Simulation summary

Crystal; Symmetry; expt.; Method; Result
Mn₃FeGaS₆; C2, #5; -; DFT-r2SCAN; "density 3.40 g/cm³; energy above competing phases 30 meV/atom; cohesive energy 4.07 eV/atom"
LiSr2AlSi2; Ibam; -; DFT-r2SCAN; "density 3.08 g/cm³; cohesive energy 3.51 eV/atom; states at Fermi level 0.044 per eV per atom"
Ba₂MnTcO₆; Pmn2₁, #31; -; r2SCAN+U; "density 5.99 g/cm³; energy above competing phases 65 meV/atom"
calcite-type SrCO₃; -; SrCO3 (strontianite, Pnma): density 3.7 g/cm³; DFT-r2SCAN; "density 3.40 g/cm³; energy above competing phases 53 meV/atom"
Rb₃Ag₂Cl₇; I4/mmm, #139; -; r2SCAN+rVV10; "density 3.61 g/cm³; energy above competing phases 1 meV/atom; cohesive energy 3.02 eV/atom; states at Fermi level 0.18 per eV per atom"
2H-LiNbS₂; -; -; DFT-r2SCAN; "density 4.29 g/cm³; energy above competing phases -61 meV/atom; cohesive energy 4.98 eV/atom"
U₂OsIr₅; P4/mmm, #123; -; DFT-r2SCAN; "density 20.81 g/cm³; cohesive energy 7.44 eV/atom; states at Fermi level 0.578 per eV per atom"
GeSiHF₇; R3m, #160; -; rev-vdW-DF2; density 2.38 g/cm³